Simulation summary

| Compound | Symmetry | System | Theory | Remark | Result |
|---|---|---|---|---|---|
| CrHg3 | I4/mmm | - | mBEEF | not the ground state | theoretical band gap Eg 0.00 eV |
| antifluorite potassium hexabromoosmate(IV) | - | ε_[111] = +2%, uniaxial | PBEsol | - | DOS within ~0.2 eV of EF 0.534 states/eV per atom; spin polarisation near the Fermi level -96.60 %; largest single-site spin moment (m_max) 1.287 μB; strain energy per atom 0.676 meV atom⁻¹; uniaxial stress (tension positive) 0.439 GPa |